ordered Pd5AuSe0.5S0.5 (I4/mmm), +1% strain applied along the [001] axis; DFT (PBEsol); volume per atom 15.5 Å^3/atom
Ag3 Ga2 S6 Tl1 (I-4); DFT (PBEsol); calculated bandgap energy 0.30 eV
Mn1 Ti1 W1 (I4mm); mBEEF; volume per atom 13.8 Å^3/atom
Cu1 V3 Zr2 (R-3m); r2SCAN meta-GGA; calculated bandgap energy 0.00 eV
Fe1 Mg1 Pd1 Pt1 (Pmma), Pmma-type order, 75% pairs of dissimilar atoms; r2SCAN meta-GGA; net spin moment 0.93 μB/atom
HfSeCl2 (R3m); DFT-LDA; calculated bandgap energy 1.50 eV
Cs2 Li4 O6 Re1 (P-3m1); HSE06 hybrid DFT; formation energy per atom -1.65 eV/atom
O2 Sr1 (C2/c), [010], [001] shear strain component = +0.75%; DFT (PBEsol) (remark: doubtful: the differences between the cells may be largely numerical noise or rounding); directionally averaged hole effective mass (harmonic mean) 1.642 m_0
Ir2 Ta1 (P6422); LAK; volume per atom 16.1 Å^3/atom
O7 Pb4 S1 (R3); DFT (PBEsol); formation energy per atom -0.69 eV/atom; vs observed: O7 Pb4 S1 (phase not stated): formation enthalpy -403 kcal/mol (298 K)
NiAu3In (I4mm); DFT-LDA; average DOS within approximately ±0.2 eV of the Fermi level 0.571 states/eV per atom
Cu2 O3 Zr1 (P21/m); rVV10 (remark: without LO-TO splitting); maximum zone-center phonon frequency (no LO-TO splitting) 688 cm⁻¹
C6H4Br2O2S (Pc), biaxial ε∥ = +1%, (001) plane; rVV10; volume per atom 13.5 Å^3/atom
Cd2HgS2Te (Imm2); r2SCAN meta-GGA (remark: doubtful); directionally averaged hole effective mass (harmonic mean) 0.189 m_0
MgSc4Al5 (P4/mmm), -1.5% biaxial strain in the (001) plane; r2SCAN+D3(BJ); calculated bandgap energy 0.00 eV
ordered PbSnS1.5Se0.5 (R-3m); PET-OMAD-S (machine-learned potential) (remark: without LO-TO splitting); maximum zone-center phonon frequency (no LO-TO splitting) 217 cm⁻¹
Mo1 O8 V2 (Cmm2); r2SCAN meta-GGA; formation energy per atom -2.32 eV/atom
Rb3TaTe4 (I-43m); DFT (PBEsol); elastic constant C11 26.89 GPa; elastic constant C12 4.76 GPa; elastic constant C44 -2.93 GPa
Ag2 Ir5 (I4/mmm); DFT (PBEsol); formation energy per atom 0.13 eV/atom
C1 Cr1 Fe2 Sn1 (P4/mmm), biaxially strained by +2% in the (001) plane, cell otherwise fixed; r2SCAN+SOC; net spin moment 1.08 μB/atom
ZrPt5Co2 (I4/mmm), spins alternating (001) planes; HSE12s; calculated bandgap energy 0.00 eV
Fe3 Pd1 (P2/m); PBEsol+DMFT; highest long-lived on-site d-electron moment in the paramagnetic (PM) phase 2.288 Bohr magnetons; largest equal-time local magnetic moment of any d shell 2.622 Bohr magnetons
GaBr2 (C2/m); r2SCAN meta-GGA (remark: doubtful: it includes the strain energy of another functional's geometry); energy relative to the Cm phase -45.96 meV atom⁻¹
Ge2 Sb1 Sc1 Te5 (P3m1), biaxial ε∥ = +1%, (0001) plane; rev-vdW-DF2; volume per atom 29.5 Å^3/atom
S2 Se2 Te2 W3 (P3m1), at 1.5 GPa; HSE06+D3; calculated direct band gap 2.026 eV; directionally averaged hole effective mass (harmonic mean) 0.872 m_0
Cr2 Pd1 Te6 (P-31m); HSE06 hybrid DFT; net spin moment 0.60 μB/atom
C3 Nb2 Ti2 (R-3m); MACE-MPA-0 (machine-learned potential); elastic constant C11 460.0 GPa; elastic constant C12 184.7 GPa; elastic constant C13 142.8 GPa; elastic constant C33 388.6 GPa; elastic constant C44 -68.42 GPa
Ni1 Pt2 Si3 (R3m), biaxially strained by -3% in the (11-20) plane, cell otherwise fixed; DFT-LDA; calculated bandgap energy 0.00 eV
Al2Ti2O7 (C2/c), +0.75% uniaxial strain along [001]; DFT (PBEsol); calculated direct band gap 3.765 eV
Co1 Ge3 Pd2 Zr3 (Amm2); DFT (PBEsol); average DOS within approximately ±0.2 eV of the Fermi level 0.705 states/eV per atom
Hg4Se3S (P-1); HSE06+D3(BJ); strong-absorption edge at α = 10 × 10⁴ cm⁻¹ 3.130 eV; optical constant n at 589 nm 3.052; k at 589 nm 0.002; optical constant n at 193 nm 1.456; k at 193 nm 2.166
Bi2 O7 Si2 (C2/m), biaxial ε∥ = -0.5%, (001) plane; GW (G0W0 from HSE06); calculated bandgap energy 4.24 eV